DFT results

Formula  Case  Functional  Remark  Ionisation energy [eV]
AsSb3Se3Te3  sheet  rVV10  doubtful  5.3
GeWTe3  nanosheet, cell parameters taken from GeCrTe3  r²SCAN  -  4.5
GaAsP2  nanosheet, uniaxially strained by +1.5% along a shortest lattice vector  WC  doubtful  5.6
MoTeSe  nanosheet  r²SCAN  -  5.2
PbFI  nanosheet, under an in-plane biaxial strain of -1.5%  vdW-DF-cx  -  6.4
CrMoO6  nanosheet  HSEsol  doubtful  9.9
AlOCl  nanosheet, cell parameters taken from VOCl  AM05  -  7.8
WSeTe  nanosheet, under an in-plane biaxial strain of +2.4%  GGA-PBEsol  -  5.0
BiPSeTe2  nanosheet  GGA-PBE  doubtful  5.1
Zn2PBr  nanosheet, εxx = +1.5%, other strain components zero, x ∥ shortest lattice vector  r2SCAN+D3(BJ)  doubtful  4.4
SnGeSSe  sheet, +2% uniaxial strain along a shortest lattice vector, other dimensions held  GGA-PBEsol  -  4.8
ordered InSe0.5S0.5  nanosheet, under an in-plane biaxial strain of +2.4%  LDA  doubtful  6.3
Sn2Ge2SSe3  sheet, -0.5% biaxial strain in its plane  rev-vdW-DF2  doubtful  4.2
PbSnI6  nanosheet, under an in-plane biaxial strain of +4.8%  HSE06+D3(BJ)  -  7.0
MoO3  nanosheet, under an in-plane biaxial strain of +1.5%  GGA-PBE  -  8.6
ZnGa2O4  sheet  HSE  -  6.7